DD-r2SCANH with spin-orbit coupling run on OsC2O2I2 (P-1) finished: energy by which the lowest direct gap exceeds the band gap with the DD-r2SCANH functional = 0.14 eV
DD-r2SCANH with spin-orbit coupling run on orthorhombic GaAg2LaS4 (I222, no. 23) finished: energy by which the lowest direct gap exceeds the band gap with the DD-r2SCANH functional = 0.22 eV
DD-r2SCANH with spin-orbit coupling run on Sr2Nb6OF16 (I4/m) finished: energy by which the lowest direct gap exceeds the band gap with the DD-r2SCANH functional = 0.00 eV
DD-r2SCANH with spin-orbit coupling run on rhombohedral LaNaSe2 (R-3m, no. 166) finished: energy by which the lowest direct gap exceeds the band gap with the DD-r2SCANH functional = 0.57 eV
DD-r2SCANH run on LiBeVO4 (I-4) finished: energy by which the lowest direct gap exceeds the band gap with the DD-r2SCANH functional = 0.07 eV
DD-r2SCANH with spin-orbit coupling run on triclinic ordered Mg0.5Cd0.5GeAs0.5P1.5 (P1, no. 1) finished: energy by which the lowest direct gap exceeds the band gap with the DD-r2SCANH functional = 0.00 eV
DD-r2SCANH run on keatite (SiO2) (P43212, no. 96) finished: energy by which the lowest direct gap exceeds the band gap with the DD-r2SCANH functional = 0.04 eV
DD-r2SCANH with spin-orbit coupling run on rhombohedral CuSbS3 (R-3, no. 148) finished: energy by which the lowest direct gap exceeds the band gap with the DD-r2SCANH functional = 0.05 eV
DD-r2SCANH with spin-orbit coupling run on trigonal Ge9Se2 (P-3m1, no. 164) finished: energy by which the lowest direct gap exceeds the band gap with the DD-r2SCANH functional = 0.05 eV
DD-r2SCANH with spin-orbit coupling run on tetragonal ZnPb2Si2O7 (P42/mnm, no. 136) finished: energy by which the lowest direct gap exceeds the band gap with the DD-r2SCANH functional = 0.00 eV
DD-r2SCANH with spin-orbit coupling run on monoclinic CsOH·3H2O (P21/c, no. 14) finished: energy by which the lowest direct gap exceeds the band gap with the DD-r2SCANH functional = 0.00 eV
DD-r2SCANH with spin-orbit coupling run on rhombohedral AcKO2 (R-3m, no. 166) finished: energy by which the lowest direct gap exceeds the band gap with the DD-r2SCANH functional = 0.51 eV
DD-r2SCANH with spin-orbit coupling run on monoclinic HfCu2I6 (P21/c, no. 14) finished: energy by which the lowest direct gap exceeds the band gap with the DD-r2SCANH functional = 0.07 eV
DD-r2SCANH run on normal spinel TiMg2O4 finished: energy by which the lowest direct gap exceeds the band gap with the DD-r2SCANH functional = 0.00 eV
DD-r2SCANH with spin-orbit coupling run on hexagonal LuB3C3 (P-62m, no. 189) finished: energy by which the lowest direct gap exceeds the band gap with the DD-r2SCANH functional = 0.56 eV
DD-r2SCANH with spin-orbit coupling run on orthorhombic CuYBaSe3 (Pnma, no. 62) finished: energy by which the lowest direct gap exceeds the band gap with the DD-r2SCANH functional = 0.00 eV